DFT results

crystal, case, method, remark, result
bare (001) face of TiSi₂ in the C54 structure (Strukturbericht notation), "MoCl5 adsorbed on a full inhibitor layer of trimethoxy(propyl)silane (bound by Si(nPr)(OMe)3 → SiC5H13O2* + CH3O*; 1.3 per nm²), 1.57 nm² cell", transition-state theory on optB88-vdW//r2SCAN+rVV10, "not checked against measurements; the inhibitors move aside, over an unknown barrier; the slab has a lower form; with estimated vibrations", activation energy for molecular desorption from the Arrhenius equation at 400 °C 4.96 eV; log10 of the molecular desorption rate constant in s⁻¹ at 250 °C -28.4; log10 of the molecular desorption rate constant in s⁻¹ at 400 °C -17.7; log10 of the molecular desorption rate constant in s⁻¹ at 550 °C -11.0
amorphous Si3N4 with 4.3 NH2 and 4.3 NH per nm², "MoO2Cl2 adsorbed on a full inhibitor layer of pinacolborane (bound by HBpin + H* → BC6H12O2* + H2; 1.7 per nm²), less one molecule per cell,, 1.16 nm² cell", transition-state theory on HSE06-D3(BJ)//r2SCAN+rVV10, not checked against measurements; one patch of a glass that a learned potential made; the slab has a lower form; with estimated vibrations, activation energy for molecular desorption from the Arrhenius equation at 400 °C 1.74 eV; log10 of the molecular desorption rate constant in s⁻¹ at 250 °C 0.8; log10 of the molecular desorption rate constant in s⁻¹ at 400 °C 4.5; log10 of the molecular desorption rate constant in s⁻¹ at 550 °C 6.9
bare Cu(111) slab, "MoCl5 adsorbed on a full inhibitor layer of pyridine (bound by pyridine → C5H4N* + ½ H2; 4.7 per nm²), less one molecule per cell,, 1.48 nm² cell", transition-state theory on r2SCAN+rVV10, not checked against measurements; with estimated vibrations, activation energy for molecular desorption from the Arrhenius equation at 400 °C 3.53 eV; log10 of the attempt frequency for molecular desorption in s⁻¹ at 400 °C 17.7; log10 of the molecular desorption rate constant in s⁻¹ at 250 °C -16.4; log10 of the molecular desorption rate constant in s⁻¹ at 400 °C -8.8; log10 of the molecular desorption rate constant in s⁻¹ at 550 °C -3.9
amorphous HfO₂ with 6.7×10¹⁴ OH/cm², "HfCl4 adsorbed on a full inhibitor layer of butylphosphonic acid (bound by BuPO3H2 + OH* → PC4H10O3* + H2O; 3.3 per nm²), 1.19 nm² cell", transition-state theory on optB88-vdW//r2SCAN+rVV10, not checked against measurements; it binds more strongly between the inhibitors; one patch of a glass that a learned potential made; rates may be too high at low temperature; with estimated vibrations, activation energy for molecular desorption from the Arrhenius equation at 250 °C 1.18 eV; log10 of the molecular desorption rate constant in s⁻¹ at 150 °C 3.3; log10 of the molecular desorption rate constant in s⁻¹ at 250 °C 6.0; log10 of the molecular desorption rate constant in s⁻¹ at 350 °C 7.9
amorphous Al₂O₃ with 7.2×10¹⁴ OH/cm², "Mo(CO)6 adsorbed on a full inhibitor layer of pivalic acid (bound by tBuCOOH + OH* → C5H9O2* + H2O; 3.6 per nm²), less one molecule per cell,, 1.11 nm² cell", transition-state theory on ωB97M-V//r2SCAN+rVV10, not checked against measurements; one patch of a glass that a learned potential made; the slab has a lower form; with estimated vibrations, activation energy for molecular desorption from the Arrhenius equation at 250 °C 0.45 eV; log10 of the molecular desorption rate constant in s⁻¹ at 150 °C 11.0; log10 of the molecular desorption rate constant in s⁻¹ at 250 °C 12.1; log10 of the molecular desorption rate constant in s⁻¹ at 350 °C 12.8
bare W(110) slab, "HfCl4 adsorbed on a full inhibitor layer of trimethoxy(propyl)silane (bound by Si(nPr)(OMe)3 → SiC5H13O2* + CH2O* + ½ H2; 2.0 per nm²), less one molecule per cell,, 1.48 nm² cell", transition-state theory on rev-vdW-DF2//r2SCAN+rVV10, not checked against measurements; the reference layer relaxed to a lower form; with estimated vibrations, activation energy for molecular desorption from the Arrhenius equation at 250 °C 2.27 eV; log10 of the molecular desorption rate constant in s⁻¹ at 150 °C -8.8; log10 of the molecular desorption rate constant in s⁻¹ at 250 °C -3.6; log10 of the molecular desorption rate constant in s⁻¹ at 350 °C -0.1
amorphous SiO₂ with 4.1×10¹⁴ OH/cm², "tetrakis(dimethylamido)hafnium adsorbed on a full inhibitor layer of butylphosphonic acid (bound by BuPO3H2 + OH* → PC4H10O3* + H2O; 3.4 per nm²), less one molecule per cell,, 1.45 nm² cell", transition-state theory on optB88-vdW//r2SCAN+rVV10, not checked against measurements; one patch of a glass that a learned potential made; the slab has a lower form; with estimated vibrations, activation energy for molecular desorption from the Arrhenius equation at 250 °C 1.65 eV; log10 of the molecular desorption rate constant in s⁻¹ at 150 °C 2.6; log10 of the molecular desorption rate constant in s⁻¹ at 250 °C 6.4; log10 of the molecular desorption rate constant in s⁻¹ at 350 °C 8.9
bare Ru(0001) slab, "(cyclopentadienyl)tris(dimethylamido)hafnium adsorbed on a full inhibitor layer of aniline (bound by aniline → C6H6N* + ½ H2; 1.9 per nm²), 1.57 nm² cell", transition-state theory on optB88-vdW//r2SCAN+rVV10, not checked against measurements; with estimated vibrations, activation energy for molecular desorption from the Arrhenius equation at 250 °C 1.12 eV; log10 of the molecular desorption rate constant in s⁻¹ at 150 °C 5.7; log10 of the molecular desorption rate constant in s⁻¹ at 250 °C 8.3; log10 of the molecular desorption rate constant in s⁻¹ at 350 °C 10.0
bare Pt(111) slab, "HfCl4 adsorbed on a full inhibitor layer of aniline (bound by aniline → aniline*; 1.8 per nm²), 1.67 nm² cell", transition-state theory on rev-vdW-DF2//r2SCAN+rVV10, not checked against measurements; it binds more strongly between the inhibitors; rates may be too high at low temperature; with estimated vibrations, activation energy for molecular desorption from the Arrhenius equation at 250 °C 1.01 eV; log10 of the molecular desorption rate constant in s⁻¹ at 150 °C 4.1; log10 of the molecular desorption rate constant in s⁻¹ at 250 °C 6.4; log10 of the molecular desorption rate constant in s⁻¹ at 350 °C 8.0
bare Co(0001) slab, "tetrakis(dimethylamido)hafnium adsorbed on a full inhibitor layer of bis(dimethylamino)dimethylsilane (bound by SiMe2(NMe2)2 → SiC6H17N2* + ½ H2; 0.7 per nm²), 1.47 nm² cell", transition-state theory on r2SCAN+rVV10, "not checked against measurements; the inhibitors move aside, over an unknown barrier; with estimated vibrations", activation energy for molecular desorption from the Arrhenius equation at 250 °C 1.77 eV; log10 of the attempt frequency for molecular desorption in s⁻¹ at 250 °C 22.3; log10 of the molecular desorption rate constant in s⁻¹ at 150 °C 1.2; log10 of the molecular desorption rate constant in s⁻¹ at 250 °C 5.2; log10 of the molecular desorption rate constant in s⁻¹ at 350 °C 7.9
bare Mo(110) slab, "MoCl5 adsorbed on a full inhibitor layer of CF3COOH (bound by CF3COOH → C2OF3* + O* + ½ H2; 3.9 per nm²), less one molecule per cell,, 1.54 nm² cell", transition-state theory on optB88-vdW//r2SCAN+rVV10, "not checked against measurements; the inhibitors move aside, over an unknown barrier; with estimated vibrations", activation energy for molecular desorption from the Arrhenius equation at 400 °C 1.64 eV; log10 of the molecular desorption rate constant in s⁻¹ at 250 °C 2.2; log10 of the molecular desorption rate constant in s⁻¹ at 400 °C 5.8; log10 of the molecular desorption rate constant in s⁻¹ at 550 °C 8.0
"OH-covered Cu₂O(100) (5.6 bridging OH per nm²), a model for native Cu oxide", "tetraisopropoxohafnium adsorbed, 1.43 nm² cell", transition-state theory on optB88-vdW//r2SCAN+rVV10, not checked against measurements; crowded by its periodic images; includes a rearrangement of the surface, activation energy for molecular desorption from the Arrhenius equation at 250 °C 1.72 eV; log10 of the molecular desorption rate constant in s⁻¹ at 150 °C 2.0; log10 of the molecular desorption rate constant in s⁻¹ at 250 °C 6.0; log10 of the molecular desorption rate constant in s⁻¹ at 350 °C 8.6; log10 of the molecular desorption rate constant in s⁻¹ at 450 °C 10.5
"disordered RuO₂ layer on Ru(0001), with 3.8 OH per nm² (a model of ruthenium's native oxide)", "tetrakis(dimethylamido)hafnium adsorbed on a full inhibitor layer of acetic acid (bound by AcOH + OH* → C2H3O2* + H2O; 3.8 per nm²), less one molecule per cell,, 1.57 nm² cell", transition-state theory on r2SCAN+rVV10, not checked against measurements; a better pose may have been missed; one patch of a glass that a learned potential made; the reference layer relaxed to a lower form; with estimated vibrations, activation energy for molecular desorption from the Arrhenius equation at 250 °C 1.00 eV; log10 of the attempt frequency for molecular desorption in s⁻¹ at 250 °C 19.1; log10 of the molecular desorption rate constant in s⁻¹ at 150 °C 7.2; log10 of the molecular desorption rate constant in s⁻¹ at 250 °C 9.5; log10 of the molecular desorption rate constant in s⁻¹ at 350 °C 11.0
"hydroxylated monoclinic ZrO2(-111), with 4.5 bridging OH per nm²", "MoO2Cl2 adsorbed on a full inhibitor layer of acetic acid (bound by AcOH + OH* → C2H3O2* + H2O; 4.5 per nm²), less one molecule per cell,, 1.33 nm² cell", transition-state theory on HSE06-D3(BJ)//r2SCAN+rVV10, not checked against measurements; with estimated vibrations, activation energy for molecular desorption from the Arrhenius equation at 400 °C 2.10 eV; log10 of the molecular desorption rate constant in s⁻¹ at 250 °C -1.7; log10 of the molecular desorption rate constant in s⁻¹ at 400 °C 2.9; log10 of the molecular desorption rate constant in s⁻¹ at 550 °C 5.7
amorphous TiO₂ with 4.1×10¹⁴ OH/cm², "H2O adsorbed on a full inhibitor layer of acetic acid (bound by AcOH + OH* → C2H3O2* + H2O; 4.1 per nm²), 1.46 nm² cell", transition-state theory on rev-vdW-DF2//r2SCAN+rVV10, r2SCAN+rVV10 missed its lab check on layers' densities and losses; includes a rearrangement of the surface; one patch of a glass that a learned potential made, activation energy for molecular desorption from the Arrhenius equation at 250 °C 0.62 eV; log10 of the molecular desorption rate constant in s⁻¹ at 150 °C 10.0; log10 of the molecular desorption rate constant in s⁻¹ at 250 °C 11.4; log10 of the molecular desorption rate constant in s⁻¹ at 350 °C 12.4; log10 of the molecular desorption rate constant in s⁻¹ at 450 °C 13.0
amorphous WO₃ with 4.1 × 10¹⁴ OH/cm² (model of W native oxide), "methoxo(methyl)bis(methylcyclopentadienyl)hafnium adsorbed, 1.46 nm² cell", transition-state theory on HSE06-D3(BJ)//r2SCAN+rVV10, not checked against measurements; one patch of a glass that a learned potential made, activation energy for molecular desorption from the Arrhenius equation at 250 °C 1.33 eV; log10 of the molecular desorption rate constant in s⁻¹ at 150 °C 5.3; log10 of the molecular desorption rate constant in s⁻¹ at 250 °C 8.4; log10 of the molecular desorption rate constant in s⁻¹ at 350 °C 10.4; log10 of the molecular desorption rate constant in s⁻¹ at 450 °C 11.9
bare TiN(100), "trimethoxy(phenyl)silane adsorbed, 1.16 nm² cell", transition-state theory on r2SCAN+rVV10, not checked against measurements; crowded by its periodic images, activation energy for molecular desorption from the Arrhenius equation at 250 °C 2.42 eV; log10 of the attempt frequency for molecular desorption in s⁻¹ at 250 °C 22.8; log10 of the molecular desorption rate constant in s⁻¹ at 150 °C -6.1; log10 of the molecular desorption rate constant in s⁻¹ at 250 °C -0.5; log10 of the molecular desorption rate constant in s⁻¹ at 350 °C 3.2; log10 of the molecular desorption rate constant in s⁻¹ at 450 °C 5.8
wurtzite CoO(0001) with 5.7 bridging OH per nm² (a model of cobalt's native oxide), "bis(ethylcyclopentadienyl)ruthenium adsorbed, 1.40 nm² cell", transition-state theory on rev-vdW-DF2//r2SCAN+rVV10, not checked against measurements; this method nearly closes the oxide's gap, activation energy for molecular desorption from the Arrhenius equation at 250 °C 0.69 eV; log10 of the molecular desorption rate constant in s⁻¹ at 150 °C 9.2; log10 of the molecular desorption rate constant in s⁻¹ at 250 °C 10.8; log10 of the molecular desorption rate constant in s⁻¹ at 350 °C 11.9; log10 of the molecular desorption rate constant in s⁻¹ at 450 °C 12.6
amorphous InGaZnO₄ with 6.9×10¹⁴ OH/cm², "aniline adsorbed, 1.16 nm² cell", transition-state theory on r2SCAN+rVV10, not checked against measurements; one patch of a glass that a learned potential made; the slab has a lower form, activation energy for molecular desorption from the Arrhenius equation at 250 °C 1.15 eV; log10 of the attempt frequency for molecular desorption in s⁻¹ at 250 °C 18.4; log10 of the molecular desorption rate constant in s⁻¹ at 150 °C 4.7; log10 of the molecular desorption rate constant in s⁻¹ at 250 °C 7.4; log10 of the molecular desorption rate constant in s⁻¹ at 350 °C 9.1; log10 of the molecular desorption rate constant in s⁻¹ at 450 °C 10.4
amorphous MoO3 with 4.1 OH per nm² (a model of molybdenum's native oxide), "HfCl4 adsorbed on a full inhibitor layer of (dimethylamino)trimethylsilane (bound by SiMe3(NMe2) + H* → SiC3H9* + C2H7N; 2.7 per nm²), 1.46 nm² cell", transition-state theory on ωB97M-V//r2SCAN+rVV10, not checked against measurements; one patch of a glass that a learned potential made; with estimated vibrations, activation energy for molecular desorption from the Arrhenius equation at 250 °C 1.09 eV; log10 of the molecular desorption rate constant in s⁻¹ at 150 °C 4.8; log10 of the molecular desorption rate constant in s⁻¹ at 250 °C 7.3; log10 of the molecular desorption rate constant in s⁻¹ at 350 °C 9.0